When the reaction Cl* + H* → HCl(g) (recombinative desorption) with one atom from each of two neighbouring top atoms that aren't dimerised (GeH-Cl and SnH-H) on Ge(001)-(2×1):H surface, apart from the reacting sites (2.56 nm² cell) is calculated with rev-vdW-DF2//r²SCAN+rVV10 (remark: r2SCAN+rVV10 missed its lab check on barriers; a lower path may exist), the activation barrier is 1.37 eV and the reverse barrier (from the adsorbed products) is 1.27 eV.
When the reaction O-H* + MoO2(acac)2 → O-MoO2(acac)* + Hacac (MoO2(acac)2 = bis(acetylacetonato)dioxomolybdenum) on amorphous MoO3 with 4.1 × 10¹⁴ OH/cm² (model of Mo native oxide) (1.46 nm² cell) is calculated with r²SCAN+rVV10 (remark: this method missed its lab check on barriers; from a constrained structure, not a true saddle; one patch of a glass that a learned potential made), the activation barrier (from the adsorbed state) is 1.86 eV and the transition-state energy (relative to the separated reactants) is 0.11 eV.
When the reaction RuCpEt(CO)2 → Ru(C5H5)Et(CO)* + CO (RuCpEt(CO)2 = dicarbonyl(cyclopentadienyl)(ethyl)ruthenium) on a-SiO2 (4.1 OH/nm²) (1.45 nm² cell) is calculated with optB88-vdW//r²SCAN+rVV10 (remark: r2SCAN+rVV10 missed its lab check on barriers; one patch of a glass that a learned potential made; the slab has a lower form), the activation barrier (from the adsorbed state) is 2.34 eV and the transition-state energy (relative to the separated reactants) is 1.02 eV.
We ran r²SCAN+rVV10 on the reaction Ge (adatom) + Ga (top layer) → Ge (top layer) + Ga (adatom) (an adatom's exchange into the top layer) on clean (11-20)-oriented GaN surface (1.14 nm² cell) (remark: not checked against measurements) and found that its activation barrier is 1.27 eV, its reverse barrier is 1.79 eV and its overall barrier (largest rise from any state to a later one) is 1.27 eV.
We ran RPBE//r²SCAN+rVV10 on the etch step (*Si)SiF3 + HCl(g) → *SiH + SiClF3(g) (HCl breaking the last Si-Si back bond; once the site has reacted with 2 HF) on mono-H-terminated Si(100)-(2×1) (one H bonded to each dimer atom) (1.18 nm² cell) (remark: r2SCAN+rVV10 missed its lab check on barriers; a lower path may exist; other bonds change too) and found that its activation barrier (from the adsorbed state) is 2.09 eV, its transition-state energy (relative to the separated reactants) is 2.12 eV and its reverse barrier (from the adsorbed products) is 2.34 eV.
When the reaction SiH2Cl2(g) → SiHCl2* + H* (dissociative adsorption; SiHCl2 goes to the Si atom and H to the Ga atom) at the two atoms of one dimer (bare Si and bare Ga) on clean Si(001)-(2×1) surface (2.36 nm² cell) is calculated with r²SCAN+rVV10 (remark: this method missed its lab check on barriers), the activation barrier (from the adsorbed state) is 0.70 eV, the transition-state energy (relative to the separated reactants) is 0.18 eV, the reverse barrier is 1.67 eV and the overall barrier (largest rise from any state to a later one) is 0.70 eV.
We ran HSE06-D3(BJ)//r²SCAN+rVV10 on the reaction O-H* + SiMe2(NMe2)2 → O-SiMe2(NMe2)* + HNMe2 (SiMe2(NMe2)2 = bis(dimethylamino)dimethylsilane) on hydroxylated m-ZrO2(-111) slab carrying 4.5 bridging OH per nm² (1.33 nm² cell) (remark: r2SCAN+rVV10 missed its lab check on barriers; includes a rearrangement of the surface) and found that its activation barrier (from the adsorbed state) is 1.08 eV.
We ran rev-vdW-DF2//r²SCAN+rVV10 on the reaction SiH4(g) → SiH3* + H* (dissociative adsorption; SiH3 goes to the Ge atom and H to the Si atom) at neighbouring atoms of two dimers in one row (bare Si and bare Ge) on clean Si(001)-(2×1) surface (2.36 nm² cell) (remark: r2SCAN+rVV10 missed its lab check on barriers; a state with two lone dangling bonds may have a lower, spin-polarized form) and found that its activation barrier (from the adsorbed state) is 0.53 eV, its transition-state energy (relative to the separated reactants) is 0.16 eV, its reverse barrier is 1.51 eV and its overall barrier (largest rise from any state to a later one) is 0.53 eV.
When the etch step *MoCl4 + *Cl → MoCl5(g) (the Mo is an adatom, and takes Cl from the terrace) on Mo(110) with 5.4 Cl per nm² on its terrace (1.12 nm² cell) is calculated with RPBE//r²SCAN+rVV10 (remark: not checked against measurements), the activation barrier is 0.44 eV and the reverse barrier (from the adsorbed products) is 0.59 eV.
When the reaction C2H5* → H* + C2H4(g) (β-hydride elimination; the group's β H atom goes to a surface As atom that is bonded to its site) at the two atoms of one dimer (As-C2H5 and bare As) on otherwise clean GaAs(001)-c(4×4)β (the dimer is the middle one of its block, 1.28 nm² cell) is calculated with HSE06-D3(BJ)//r²SCAN+rVV10 (remark: not checked against measurements; a higher saddle may lie on the way; a lower path may exist; the saddle covers only part of the step), the activation barrier is 2.03 eV.
When the reaction Si-N + NH3 → Si-NH2 + H-N of one molecule with one Si-N bond in amorphous Si4O5N2 (at one 1.81 Å bond picked for a low transition state, with the attacked Si bonded to 2 O and 2 N, and the leaving N to 3 Si at angles of 86° and 150° to the bond) is calculated with rev-vdW-DF2 on r²SCAN+rVV10 geometries (remark: barely checked against measurements; a learned potential made the glass; other bonds change too; probably about 0.2 eV too low, to judge by coupled cluster on molecules; includes the molecule's move from another atom, where it may react more easily), the activation barrier (from the molecule's lowest state beside the bond) is 1.32 eV.
When the reaction C-H* + HfCl4 → C-HfCl3* + HCl (ligand exchange on a hydrogen-ended surface) on diamond(111), with one H on each top C atom (0.88 nm² cell) is calculated with RPBE//r²SCAN+rVV10 (remark: not checked against measurements), the activation barrier (from the adsorbed state) is 4.51 eV, the transition-state energy (relative to the separated reactants) is 4.72 eV, the reverse barrier (from the adsorbed products) is 1.44 eV and the overall barrier (largest rise from any state to a later one, desorption included) is 4.72 eV.
When the etch step HBr(g) → Br (on 1 Zn) + H (on 1 S) (HBr splitting its H-Br bond, starting over Zn and S) on bare zinc-blende ZnS(110) (1.22 nm² cell) is calculated with r²SCAN+rVV10 (remark: not checked against measurements; no saddle was found; the barrier from the intact adsorbed state is unknown), the activation barrier (from the start of the path) is 0.00 eV.
When the ligand transfer O* + CCl4 → O-CCl3* + Cl*, which hands Cl to a top Sn atom (originally bonded to 5 O) on clean rutile SnO2(110) surface (1.29 nm² cell) is calculated with rev-vdW-DF2//r²SCAN+rVV10 (remark: not checked against measurements; sensitive to the slab's thickness; the saddle covers only part of the step; the saddle may be that of another motion), the activation barrier (from the adsorbed state) is 0.50 eV, the transition-state energy (relative to the separated reactants) is -0.21 eV and the overall barrier (largest rise from any state to a later one) is 0.50 eV.
We ran optB88-vdW//r²SCAN+rVV10 on the reaction BuCN → C5H8N* + H* (by C-H scission; BuCN = pentanenitrile) on bare tungsten(110) (1.13 nm² cell) (remark: r2SCAN+rVV10 missed its lab check on barriers) and found that its activation barrier (from the adsorbed state) is 0.87 eV and its transition-state energy (relative to the separated reactants) is -2.66 eV.
We ran HSE06-D3(BJ)//r²SCAN+rVV10 on the reaction O-H* + ZnEt2 → O-ZnEt* + C2H6 (first ligand exchange) on α-Al2O3(0001), hydroxylated, 15.3 bridging OH groups/nm² (1.37 nm² cell) (remark: r2SCAN+rVV10 missed its lab check on barriers) and found that its activation barrier (from the adsorbed state) is 0.76 eV, its transition-state energy (relative to the separated reactants) is -0.24 eV, its reverse barrier (from the adsorbed products) is 1.78 eV and its overall barrier (largest rise from any state to a later one, desorption included) is 0.76 eV.
When the reaction O-H* + Hf(NMe2)4 → O-Hf(NMe2)3* + HNMe2 (first ligand exchange) on hexagonal wurtzite ZnO(0001) surface hydroxylated with 5.6 bridge-bonded OH per nm² (1.08 nm² cell) is calculated with r²SCAN+rVV10 (remark: this method missed its lab check on barriers; the polar slab has an unscreened field), the activation barrier (from the adsorbed state) is 0.18 eV, the transition-state energy (relative to the separated reactants) is -2.74 eV, the reverse barrier (from the adsorbed products) is 0.72 eV and the overall barrier (largest rise from any state to a later one, desorption included) is 0.41 eV.
We ran rev-vdW-DF2//r²SCAN+rVV10 on the reaction EtOH → OEt* + H* (by O-H scission; EtOH = ethanol) on bare platinum(111) (1.07 nm² cell) (remark: r2SCAN+rVV10 missed its lab check on barriers; its electronic state is in doubt) and found that its activation barrier (from the adsorbed state) is 0.82 eV and its transition-state energy (relative to the separated reactants) is 0.18 eV.
When the etch step *NH2 + *NH → *N + NH3(g) (NH3 forming from NH2 and a neighbouring NH; once the site has reacted with 3 HF) on bare GaN(10-10) slab (0.99 nm² cell) is calculated with HSE06-D3(BJ)//r²SCAN+rVV10 (remark: not checked against measurements; the initial surface may have a lower form), the activation barrier is 3.28 eV and the reverse barrier (from the adsorbed products) is 0.70 eV.
When the etch step (*N)2(*NH)Si(OCH3) + HF(g) → (*N)2SiF(OCH3)···*NH2 (HF adding across the Si-N back bond (to *NH)) on β-Si3N4(0001) surface with 6.0 NH2 groups and 6.0 NH groups per nm² (1.50 nm² cell) is calculated with r²SCAN+rVV10 (remark: this method missed its lab check on barriers), the activation barrier (from the adsorbed state) is 1.36 eV, the transition-state energy (relative to the separated reactants) is 0.59 eV and the reverse barrier is 0.28 eV.
When the reaction O-H* + MoOCl4 → O-MoCl4(OH)* on fully OH-covered 4H-SiC(0001) with one OH on each top Si site (0.98 nm² cell) is calculated with rev-vdW-DF2//r²SCAN+rVV10 (remark: r2SCAN+rVV10 missed its lab check on barriers; a lower path may exist; an electron probably moves on adsorption; on the hexagonally stacked one of this polytype's two terraces), the activation barrier (from the adsorbed state) is 1.31 eV.
When the ligand transfer F* + HBr → Br* + HF, which hands Br to a top Ga atom (originally bonded to 3 F and 2 O) on fluorinated β-Ga2O3(010) with 11.6 F/nm² (1.37 nm² cell) is calculated with ωB97M-V//r²SCAN+rVV10 (remark: r2SCAN+rVV10 missed its lab check on barriers; the barrier may be largely the molecule's release from another site; the surface is metastable, as it has a lower form), the activation barrier (from the adsorbed state) is 0.16 eV, the transition-state energy (relative to the separated reactants) is -0.50 eV, the reverse barrier (from the adsorbed products) is 1.03 eV and the overall barrier (largest rise from any state to a later one, desorption included) is 0.94 eV.
We ran RPBE//r²SCAN+rVV10 on the reaction Mo(cht)(CO)3 → MoC10H8O3* (in which its C bonds to the surface's N; Mo(cht)(CO)3 = tricarbonyl(cycloheptatriene)molybdenum) on bare TiN(100) slab (1.16 nm² cell) (remark: r2SCAN+rVV10 missed its lab check on barriers; the adsorbed molecule has a nearly broken bond) and found that its activation barrier (from the adsorbed state) is 0.85 eV.
When the etch step Br2(g) → Br (on 1 Hf) + Br (on 2 Hf and 1 O) (Br2 breaking its Br-Br bond) on amorphous HfO2 at zero adsorbate coverage (1.19 nm² cell) is calculated with ωB97M-V//r²SCAN+rVV10 (remark: not checked against measurements; a lower path may exist; one patch of a glass that a learned potential made), the activation barrier (from the start of the path) is -0.13 eV, the transition-state energy (relative to the separated reactants) is -0.87 eV, the reverse barrier is 0.32 eV and the overall barrier (largest rise from any state to a later one) is 0.00 eV.